First-principles data

compound & space group & system & method & remark & result \\
\hline
Bi3SbS2Se2Te2 & Pm & - & r2SCAN+D3(BJ) & - & volume 30 Å³/atom \\
AlTiSr2O6 & Fm-3m & neutral vacant strontium site, 40-atom supercell & AM05 & - & density of states within about 0.4 eV of the Fermi level 0.651 states/eV per atom \\
SnGeSi2O8 & P1 & - & MACE-MPA-0+D3(BJ) (machine-learned potential) & - & formation energy -2.3 eV/atom \\
Fr2ZnCdSbAs & Cm & - & DFT-PBEsol & - & density 6.362 g/cm³; mean distance to the nearest neighbour 3.007 Å; lattice constant a 25.12 Å; lattice constant b 4.550 Å; lattice constant c 7.893 Å; β of the conventional cell 108.3 ° \\
(100) MoNb2 surface & I4/mmm & film thickness 8.0 Å & SevenNet-0 (machine-learned potential) & - & surface energy 2.8 J/m2 \\
Ga2TeS & Cm & - & r2SCAN+D3(BJ) & - & lattice constant a 6.669 Å; lattice constant b 3.855 Å; lattice constant c 8.346 Å; density 4.804 g/cm³; mean distance to the nearest neighbour 2.462 Å; mean distance from Ga to its 4 nearest neighbours 2.486 Å \\
chalcopyrite AlCuS2 & I-42d & arsenic dopant on a copper site, 1 out of 10 & vdW-DF-C09 & doubtful: it includes the strain energy of another functional's geometry & substitution energy 2.7 eV \\
Ba2MgAsSb & - & (100) film, about 10 Å thick (on the ordered crystal's own axes) & vdW-DF3-opt2 & - & calculated smallest direct gap 0.649 eV \\
Ti2Zr2SeS7 & Cm & - & HSE06+D3(BJ) & - & calculated band gap 1.0 eV \\
(11-20) PrKO2 surface & R-3m & film thickness 3.6 Å & DFT-PBEsol & - & surface energy 0.7 J/m2 \\
(110) double perovskite MoYBa2O6 surface & - & film thickness 5.9 Å & DFT-r2SCAN & - & surface energy 1.3 J/m2 \\
GeGaSbSe & P3m1 & sheet, 2-layer-thick film & HSE06+D3 & - & cleavage energy 0.2 J/m2 \\
GaCd2CuTe4 & I-42m & aluminum dopant on a cadmium site, 1 out of 8 & DFT-r2SCAN & - & substitution energy 0.8 eV \\
CuAsF5 & C2/c & sheet, 1 layer thick & rVV10 & not the ground state & ionization energy 8.1 eV \\
Sn3IrCa3 & C2/m & - & vdW-DF2 & - & calculated band gap 0.0 eV \\
MnCrAlO4 & Imma & neutral Mn vacancy, 28-atom cell & r2SCAN+rVV10 & doubtful: the moment doesn't fit the electron count, so bands are partly filled on this k-mesh & net spin moment of the cell 4.14 μB; largest spin moment on one atom 4.116 μB \\
PtLaSiGe & Amm2 & - & DFT-r2SCAN & - & density 8.837 g/cm³; mean distance to the nearest neighbour 2.660 Å; lattice constant a 4.351 Å; lattice constant b 4.400 Å; lattice constant c 17.07 Å; mean distance from Ge to its 3 nearest neighbours 2.496 Å \\
GaTaO4 & I41md & (110) surface, 11.6 Å film & r2SCAN+D3(BJ)-ATM & - & electron affinity 5.1 eV \\
ScCoNiGe2 & I-4m2 & (100) surface, 3.8 Å film & DFT-r2SCAN & doubtful & work function 4.5 eV \\
Cd2Na2AsP & P-4m2 & - & DFT (LDA) & - & calculated band gap 0.0 eV \\
AgLiTl2IBrCl2 & Pmm2 & - & DFT-r2SCAN & doubtful & hole mass (harmonic mean over directions) 0.506 m_e \\
WSeTe & Pmmn & Bi substituting for Se, 1 in 8 & SevenNet-0 (machine-learned potential) & doubtful: it includes the strain energy of another functional's geometry & substitution energy 1.3 eV \\
(110) Mn2CrC surface & Cmcm & film thickness 7.6 Å & MACE-MPA-0 (machine-learned potential) & - & surface energy 3.1 J/m2 \\
MoLuRa2O6 & Fm-3m & - & MGGAC & - & calculated band gap 0.0 eV \\
Sc4Pd2AgGa & R-3m & neutral Ag vacancy, 32-atom cell, from the pure elements & DFT-PBEsol & - & formation energy 1.0 eV \\
AgCu3 & P4/mmm & (110) surface, 9.5 Å film & HSE03 & - & calculated band gap 0.0 eV \\
(100) Ag2NaCl3 surface & I4/mmm & film thickness 9.7 Å & PET-OMAD-S+D3(BJ) (machine-learned potential) & - & surface energy 0.6 J/m2 \\
Au5PdCa8 & I-4 & neutral hydrogen at an interstitial site, 28-atom simulation cell, with respect to the elemental phases & DFT-PBEsol & - & formation energy -0.3 eV \\
CdHg2SeTe2 & Imm2 & - & DFT-HSE06 & - & calculated widest gap near the Fermi level 0.250 eV; calculated gap between filled and empty levels 0.250 eV \\
(11-20) In5N2PAs2 surface & R3m & film thickness 5.9 Å & DFT-PBEsol & - & ionization energy 5.1 eV \\
ZrTeS4 & P2/m & sheet, 4-layer-thick film & rVV10 & - & calculated band gap 1.1 eV \\
FeCl3 & P1 & - & r2SCAN+D3(BJ) & - & lattice constant a 3.687 Å; lattice constant b 6.950 Å; lattice constant c 9.255 Å \\